DFT results

Crystal, Symmetry, Method, Result, experiment
rhombohedral BiTiS2, R-3m, r2SCAN, E_form -1.09 eV per atom, -
Sr2AtIF2, P4mm, r2SCAN, high-frequency dielectric constant ε_∞ (r2SCAN) 3.56, -
2H-NaTaS2, -, r2SCAN, E_form -1.37 eV per atom, -
hexagonal SrPd2Al3, P6/mmm, "phonons alone in r2SCAN, at 300 K", r2SCAN electron mean free path at 300 K 7.0 nm, -
orthorhombic LaSiH, Cmcm, r2SCAN, volume per atom 18.2 A^3/atom, -
monoclinic KLaF4, Cm, r2SCAN, density 4.55 g/cm³; E_hull (compound itself excluded from the hull) -33 meV/atom; cohesive energy 5.40 eV per atom, -
In(SH)S, Pmn21, r2SCAN, high-frequency relative permittivity 5.50; lowest optical phonon frequency at Γ 56 cm-1; highest phonon frequency at Γ with the non-analytical term correction 2415 cm-1; average frequency ω_avg of the polar lattice vibrations 135 cm-1, -
tetragonal MgPt5As, P4/mmm, time-dependent LDA, position of the main maximum of −Im(1/ε) in TD-DFT 26.9 eV, -
CaHSeI, Pnma, G0W0 with spin-orbit coupling, calculated bandgap energy 5.75 eV, -
cubic Th2PoTe, Fm-3m, r2SCAN, "lowest principal value of ρ_e-ph at 300 K from the r2SCAN functional 9.26 uOhm cm; ρ_max/ρ_min over crystal directions in r2SCAN 1; electrical resistivity due to phonon scattering at 77 K, calculated with Ziman's formula and the r2SCAN functional 1.89 uOhm cm; temperature coefficient of the phonon-limited resistivity at 300 K in r2SCAN 0.345 % per K; r2SCAN Drude scattering time τ at 300 K 32.6 fs; plasma energy ħω_p (r2SCAN) 4.03 eV", -
rhombohedral Rb4Ta3SbO12, R3m, HSE06, volume per atom 13.1 A^3/atom, -
hexagonal WTe2, P6_3/mmc, HSE06+D3, calculated direct gap E_g^dir 1.35 eV; density 10.57 g/cm³; E_hull (compound itself excluded from the hull) -120 meV/atom, WTe2 (Pmn21): density 9.4 g/cm³